First-principles data

cubic PdSeS (P213, cubic) | PET-OMAD-S (machine-learned potential) (remark: doubtful: the cell and its end members may not have kept one structure) | mixing energy relative to PdSe2 and PdS2 in the Pa-3 structure: 16.62 meV atom⁻¹
rhombohedral Pd4Se7S (R3, rhombohedral) | PET-OMat-S (machine-learned potential) (remark: doubtful: the cell and its end members may not have kept one structure) | mixing energy relative to PdSe2 and PdS2 in the Pa-3 structure: 7.530 meV atom⁻¹